Calculated properties

## amorphous HfO2 with 6.7 OH/nm², reaction Hf(NMe2)4 → HfC8H24N4(H)* (in which the surface's O-H bond parts, with what it took from the surface in brackets; Hf(NMe2)4 = tetrakis(dimethylamido)hafnium) at a full inhibitor layer of FC6H4NH2 (bound by FC6H4NH2 + OH* → C6H5NF* + H2O; 3.3 per nm²), 1.19 nm² cell, gas at 10 Pa
transition-state theory on HSE06-D3(BJ)//r2SCAN+rVV10 results
remark: not checked against measurements; one patch of a glass that a learned potential made; with estimated vibrations
log k (base 10, k in s⁻¹) for the surface reaction from the adsorbed state at 250 °C: 5.3

## clean (0001) surface of ruthenium, reaction Ru(tmm)(CO)3 → Ru(tmm)(CO)2* + CO* (Ru(tmm)(CO)3 = tricarbonyl(trimethylenemethane)ruthenium) at a full inhibitor layer of pinacolborane (bound by HBpin → BC6H12O2* + ½ H2; 2.5 per nm²), 1.57 nm² cell, gas at 10 Pa
transition-state theory on rev-vdW-DF2//r2SCAN+rVV10 results
remark: not checked against measurements; from a constrained structure, not a true saddle; the inhibitors move aside, over an unknown barrier; the top may be a constrained point on the way into the layer; with estimated vibrations
log k (base 10, k in s⁻¹) for the surface reaction from the adsorbed state at 250 °C: -19.0

## bare W(110), reaction [C8H18O3P]* + MoCl5 → Cl* + [C8H18O3P]MoCl4* at a full inhibitor layer of octylphosphonic acid (bound by OctPO3H2 → PC8H18O3* + ½ H2; 5.4 per nm²), less one molecule per cell,, 1.48 nm² cell, gas at 10 Pa
transition-state theory on rev-vdW-DF2//r2SCAN+rVV10 results
remark: not checked against measurements; from a constrained structure, not a true saddle; the adsorbed precursor is ionized, so this holds only at about one per cell; the reference layer relaxed to a lower form; with estimated vibrations
log k (base 10, k in s⁻¹) for the surface reaction from the adsorbed state at 400 °C: 10.9
log10 of the gross forward rate per site in s⁻¹ at 400 °C, not corrected for the reverse reaction: 4.1

## amorphous SiO2 with 4.1 OH/nm², reaction O-H* + MoO2Cl2 → O-MoO2Cl* + HCl at a full inhibitor layer of phenylphosphonic acid (bound by PhPO3H2 + OH* → PC6H6O3* + H2O; 3.4 per nm²), less one molecule per cell,, 1.45 nm² cell, gas at 10 Pa
transition-state theory on ωB97M-V//r2SCAN+rVV10 results
remark: not checked against measurements; one patch of a glass that a learned potential made; the slab has a lower form; with estimated vibrations
log k (base 10, k in s⁻¹) for the surface reaction from the adsorbed state at 400 °C: 2.5

## bare Cu(111), reaction Ru(acac)2(CO)2 → C12H13O6Ru* + H* (by C-H scission; Ru(acac)2(CO)2 = bis(acetylacetonato)dicarbonylruthenium), 1.48 nm² cell, gas at 10 Pa
transition-state theory on optB88-vdW//r2SCAN+rVV10 results
remark: r2SCAN+rVV10 missed its lab check on sticking probabilities; the adsorbed molecule has a nearly broken bond; with estimated vibrations
log k (base 10, k in s⁻¹) for the surface reaction from the adsorbed state at 250 °C: -3.3

## clean (100)-oriented TiN surface, reaction [C5H7O2]* + TiCl4 → Cl* + [C5H7O2]TiCl3* at a full inhibitor layer of acetylacetone (enol) (bound by Hacac → C5H7O2* + ½ H2; 3.4 per nm²), less one molecule per cell,, 1.78 nm² cell, gas at 10 Pa
transition-state theory on rev-vdW-DF2//r2SCAN+rVV10 results
remark: not checked against measurements; from a constrained structure, not a true saddle; the adsorbed precursor is ionized, so this holds only at about one per cell; the top may be a constrained point on the way into the layer; with estimated vibrations
log k (base 10, k in s⁻¹) for the surface reaction from the adsorbed state at 250 °C: 6.1